Computed values

| Formula | Symmetry | System | Functional | Remark | Result |
|---|---|---|---|---|---|
| V2B3 | Cmcm | (010) top surface, current in that plane and perpendicular to [001], single crystal with fully diffuse surfaces | r2SCAN + a Boltzmann size-effect model | not checked against measurements; its bulk resistivity comes from a calculation that missed its lab check | 295 K resistivity of a square nanowire, 5 nm × 5 nm cross-section 35.8 uOhm cm; 295 K resistivity of a square nanowire, 10 nm × 10 nm cross-section 24.0 uOhm cm; 295 K resistivity of a square nanowire, 20 nm × 20 nm cross-section 18.1 uOhm cm |
| cubic molybdenum | Im-3m | tensile loading in the [111] direction, uniaxial stress state | r2SCAN | - | relative change in volume ΔV/V0 under 1% tensile strain 0.3 %; relative change in volume ΔV/V0 under 2.5% tensile strain 0.9 %; relative change in volume ΔV/V0 under 5% tensile strain 1.8 %; relative change in volume ΔV/V0 under 7.5% tensile strain 2.7 %; relative change in volume ΔV/V0 under 10% tensile strain 3.5 %; relative change in volume ΔV/V0 under 12.5% tensile strain 4.4 % |
| am-Al2O3 with a surface OH concentration of 7.2 per nm² | - | C atom (bonded to H and 2 C) of intact adsorbed hexafluoroacetylacetone (enol), surface concentration Γ = 0.90 nm⁻² | r2SCAN ΔSCF on r2SCAN+rVV10 geometries | not checked against measurements; one small patch, and a learned potential made the glass; the surface is metastable, as it has a lower form; less sure, as electrons probably drifted into a level that the hole pulls down | chemical shift ΔEb of the C 1s binding energy relative to the C site bonded to H and 2 C in gas-phase hfacH -1.24 eV; final-state (screening) part of the C 1s shift (relative to C bonded to H and 2 C in gaseous Hhfac) -0.96 eV |
| Be substituting for Sn in free-standing monolayer 1T-SnS2 | - | - | r2SCAN+rVV10 | one charge is never the lowest in HSE06 (negative U); such values missed their lab check | acceptor level (0/1-) above Ev 2.00 eV; acceptor level (0/1-) below Ec -0.05 eV; ε(0/-1) vs. vacuum -5.11 eV; double acceptor level (1-/2-) above Ev 1.70 eV; double acceptor level (1-/2-) below Ec 0.25 eV; ε(-1/-2) vs. vacuum -5.41 eV |